{"formula": "amorphous InGaZnO4 (cooled at 270 K/ps)", "case": "Zn atom (with a share of the trapped electrons; neighbours O at 1.95, 1.97 and 2.01 Å; nearest metal Ga at 2.56 Å; 1.66 Å from the defect) at an O vacancy (charge 0; the missing O was bonded to 1 In, 1 Ga and 2 Zn; nearest metals Zn at 1.7 Å, Zn at 1.7 Å, Ga at 1.7 Å, In at 2.4 Å and In at 3.4 Å)", "xc": "DFT-r2SCAN", "remark": "a learned potential made the glass; includes a lasting rearrangement of the glass", "increase in s-electron count within the atomic sphere relative to the same atom without the defect": 0.06}